DFT results

We ran DFT-PBE on TiNbGe4 in F222 (-1.5% biaxial strain in the (001) plane) and found that its longest Nb–neighbour distance in the first coordination sphere is 2.868 Å and its strain component in the direction normal to (001) is 0.634 %. When VMn2Sn in Ama2 is calculated with DFT-r2SCAN (remark: doubtful), the electronic density of states at the Fermi level N(E_F) is 0.758 states/eV per atom, the spin polarization around the Fermi energy is -14.59 % and the maximum spin magnetic moment on a single atom is 3.170 μB. When Ba2VGaO5 in Ima2 is calculated with DFT-r2SCAN, the magnetization M is 0.00 μ_B/atom. We ran DFT-PBEsol on Mn5Co3Pt2 in P4/mmm and found that its magnetization M is 2.03 μ_B/atom. When Na2La2Zr3O10 in I4/mmm (on the lattice of Na2La2Ti3O10) is calculated with DFT-PBEsol, the computed band gap is 3.02 eV. When WTi3Si4 in Pmm2 (+1% biaxial strain in the (001) plane) is calculated with DFT-PBE, the DOS near E_F (about ±0.2 eV) is 0.495 states/eV per atom, the energy difference ΔE with respect to the unstrained lattice is 2.418 meV/atom and the avg. in-plane stress (+ = tension) is 2.952 GPa. When NbSSe in P-6m2 (P-6m2 order with 5% unlike pairs) is calculated with DFT-r2SCAN, the computed band gap is 0.00 eV. We ran r2SCAN0 on lutetium orthoniobate (LuNbO4) in P-4m2 and found that its computed E_g^dir is 4.547 eV. We ran MACE-MPA-0 (machine-learned potential) on EuCdZnP2 in P3m1 (+3% biaxial strain in the (11-20) plane) and found that its cell volume per atom is 22.6 Å3/atom. When K3PtFeO4 in Cmcm is calculated with PBE+U, the a-axis length is 6.310 Å, the b-axis lattice constant is 9.501 Å and the unit-cell parameter c is 11.17 Å. When beta-trisilicon tetranitride (-2.4% biaxial strain in the (10-10) plane) is calculated with PBE+D3(BJ), the energy difference ΔE with respect to the unstrained lattice is 18.78 meV/atom and the avg. in-plane stress (+ = tension) is -12.09 GPa. We ran DFT-r2SCAN on In2AlAs2Sb in P3m1 (at 1 GPa) and found that its a-axis length is 4.293 Å, its unit-cell parameter c is 10.62 Å, its volumetric mass density is 5.178 g/cm^3, its mean nearest-neighbor separation is 2.607 Å, its distance from indium to the closest atom in its first coordination shell is 2.612 Å and its longest In–neighbour distance in the first coordination sphere is 2.731 Å. We ran DFT-r2SCAN on Mg2AuSn in F-43m and found that its cell volume per atom is 20.6 Å3/atom. Experimentally, FeGe (hexagonal, P6/mmm) has an ordered moment of 1.67 μB (for Fe, 4.2 K). When hexagonal iron monogermanide in P6/mmm (spins ferromagnetic) is calculated with DFT-r2SCAN, the DOS near E_F (about ±0.4 eV) is 0.550 states/eV per atom, the spin polarization around the Fermi energy is -4.19 % and the maximum spin magnetic moment on a single atom is 2.259 μB. When Al7As4Sb3 in R3m (+1% biaxial strain in the (0001) plane) is calculated with DFT-HSE06, the computed E_g^dir is 1.203 eV. Experiment gives InF3 (R-3c) a band gap of 8.2 eV. When indium trifluoride (InF3) in R-3c is calculated with HSE06@PBE, the computed band gap is 6.36 eV.